DFT results

We ran r²SCAN on Mg on Si's site at the perfect screw dislocation in SiC (F-43m) (Burgers vector 1/2⟨110⟩, line along ⟨110⟩, core structure: glide set, reconstructed with a double period, one defect per 12.3 Å of line) and found that its shortest interatomic distance to Mg at the core in charge state 0 is 2.13 Å, its q_Löwdin(Mg) at the dislocation core, defect charge q = 0 is 1.55 e, its distance of the lowest-energy site from the dislocation core centre, charge state 0 is 2.0 Å and its excess Voronoi volume, in the undecorated dislocation core, of the lowest-energy site for defect charge 0 is 9.0 %.

When Mg_Au at the 60° 1/2⟨110⟩ dislocation in cubic gold (Fm-3m) (Burgers vector b = 1/2⟨110⟩, ξ = ⟨110⟩, glide on (111), linear defect density of 1 per 8.7 Å) is calculated with GGA-PBEsol, the d_NN(Mg) in the bulk is 2.86 Å and the Löwdin charge of Mg in the bulk is 1.04 e.